Simulation summary

formula, system, functional, remark, "binding energy of 2 F atoms relative to separate interstitials 7.0 Å into amorphous InGaZn₄O₇ (positive if bound), Fermi level at the amorphous InGaZn₄O₇ valence-band edge [eV]", "EB (bound if positive) relative to 2 separate interstitial F atoms at 7.0 Å in a-InGaZn₄O₇, for EF = E_midgap(a-InGaZn₄O₇) [eV]"
complex of one oxygen vacancy and 2 fluorine atoms near the a-Al₂O₃/a-InGaZn₄O₇ interface, 0.2 Å into the amorphous Al2O3 from interface 1, HSE06, one site in one model; a nearby site is lower; a lower state of another sort isn't counted; a lower structure may be missing; not checked against measurements, 2.29, 0.93